Formula, System, Functional, Remark, Result
"hydroxylated m-HfO2(-111), OH_t = 2.3 nm⁻² and OH_br = 2.3 nm⁻² (t = terminal, br = bridging)", "reaction O-H* + AlMe3 → O-AlMe2* + CH4 (first ligand exchange), 1.31 nm² cell", r2SCAN+rVV10, -, Bader charge of the reacting H atom at the transition state 0.53 e; Bader charge of the reacting Al atom at the transition state 2.48 e; Bader charge of the reacting C atom at the transition state -0.59 e
a-SiO2 (4.1 OH/nm²), "reaction O-H* + Ru(acac)3 → O-Ru(acac)2* + Hacac (Ru(acac)3 = tris(acetylacetonato)ruthenium) at a full inhibitor layer of acetic acid (bound by AcOH + OH* → C2H3O2* + H2O; 3.4 per nm²), 1.45 nm² cell", r2SCAN+rVV10, an unconfirmed saddle; one patch of a glass that a learned potential made; the slab has a lower form, Bader charge of the reacting H atom at the transition state 0.68 e; Bader charge of the reacting Ru atom at the transition state 1.66 e